orthorhombic CsMgCrF6 (#74)
functional: r²SCAN+U
calculated density: 3.95 g/cm^3
formation energy with respect to competing phases: -31 meV/atom

rhombohedral CuCoVO4 (#146)
functional: r²SCAN+U+rVV10
calculated density: 4.17 g/cm^3
formation energy with respect to competing phases: 46 meV/atom

GaGeCO6 (P-1)
functional: r²SCAN+rVV10
calculated density: 3.33 g/cm^3
formation energy with respect to competing phases: 104 meV/atom
atomization energy per atom: 5.14 eV atom⁻¹

FeHf2ZrN5 (C2/m)
functional: DFT (r2SCAN)
calculated density: 8.35 g/cm^3
formation energy with respect to competing phases: 29 meV/atom
atomization energy per atom: 6.67 eV atom⁻¹

rhombohedral Al2O3 (#166)
functional: DFT (r2SCAN)
calculated density: 3.12 g/cm^3
formation energy with respect to competing phases: 278 meV/atom
atomization energy per atom: 6.17 eV atom⁻¹
observed: Al2O3 (corundum, R-3c): density 3.98 g/cm³, cohesive energy 731 kcal/mol

tetragonal CaYFe4Si4 (#123)
functional: DFT (r2SCAN)
calculated density: 4.93 g/cm^3
formation energy with respect to competing phases: 19 meV/atom
atomization energy per atom: 4.82 eV atom⁻¹
total DOS at the Fermi energy: 0.41 per eV per atom

spinel Li2NiMn3O8
functional: r²SCAN+U
calculated density: 4.45 g/cm^3
formation energy with respect to competing phases: -26 meV/atom

monoclinic In2SbTe2 (#12)
functional: r²SCAN+rVV10
calculated density: 6.22 g/cm^3
formation energy with respect to competing phases: 24 meV/atom
atomization energy per atom: 2.95 eV atom⁻¹

K8Pb2O7(O2) (P1)
functional: DFT (r2SCAN)
calculated density: 3.73 g/cm^3
formation energy with respect to competing phases: 34 meV/atom
atomization energy per atom: 3.32 eV atom⁻¹

Cu2AuGe (Pmmn)
functional: DFT (r2SCAN)
calculated density: 11.59 g/cm^3
formation energy with respect to competing phases: 87 meV/atom
atomization energy per atom: 3.72 eV atom⁻¹
total DOS at the Fermi energy: 0.26 per eV per atom

monoclinic La2AlWN5 (#14)
functional: DFT (r2SCAN)
calculated density: 6.19 g/cm^3
formation energy with respect to competing phases: 50 meV/atom
atomization energy per atom: 6.23 eV atom⁻¹

triclinic BiCu3O4 (#2)
functional: r²SCAN+rVV10
calculated density: 7.33 g/cm^3
formation energy with respect to competing phases: 111 meV/atom
atomization energy per atom: 4.11 eV atom⁻¹

orthorhombic BaAuGaSe3 (#43)
functional: DFT (r2SCAN)
calculated density: 6.19 g/cm^3
formation energy with respect to competing phases: 4 meV/atom
atomization energy per atom: 3.82 eV atom⁻¹

orthorhombic SrZnS2 (#36)
functional: DFT (r2SCAN)
calculated density: 3.80 g/cm^3
formation energy with respect to competing phases: 41 meV/atom
atomization energy per atom: 3.98 eV atom⁻¹

orthorhombic BaZn2O3 (#71), non-spin-polarized
functional: DFT (r2SCAN)
calculated density: 6.59 g/cm^3
atomization energy per atom: 4.28 eV atom⁻¹

orthorhombic YAuRu2O6 (#41)
functional: DFT (r2SCAN)
calculated density: 7.70 g/cm^3
formation energy with respect to competing phases: 115 meV/atom
atomization energy per atom: 5.34 eV atom⁻¹
total DOS at the Fermi energy: 0.16 per eV per atom